First-principles data

| compound | space group | theory | remark | result |
|---|---|---|---|---|
| YFeGe2 | Cmcm | MACE-MPA-0 (machine-learned potential) | - | volume 19 Å3/atom |
| monoclinic Ni2 Si1 V1 | P2₁/m | r2SCAN | - | lattice parameter a 4.905 Å; lattice constant b 3.723 Å; lattice parameter c 5.198 Å; crystallographic density Dx 7.124 g/cm³; mean nearest-neighbour distance 2.339 Å; conventional unit cell angle β 105.3 degrees |
| MgPb3SnS5 | R3m | PBEsol | - | calculated VBM–CBM gap 0.0 eV |
| Ta4Rh4As3P | Pm | r2SCAN+rVV10 | doubtful: it includes the strain energy of another functional's geometry | heat of formation -0.6 eV/atom |
| Al3Sb2As | Cmcm | SCAN | - | density of states N(E) averaged over approximately EF ± 0.4 eV 0.311 states/eV per atom |
| Fe2PtAl3 | P4/mmm | SOGGA | - | volume 12 Å3/atom |
| rhombohedral Al3 O6 Y1 | R-3 | MACE-MPA-0 (machine-learned potential) | - | frequency of the lowest Γ-point optical mode (negative values denote imaginary frequencies) 112.3 cm⁻¹ |
| orthorhombic Cd3 Mg2 S1 Se4 | Imm2 | r2SCAN | - | frequency of the lowest Γ-point optical mode (negative values denote imaginary frequencies) 35.82 cm⁻¹ |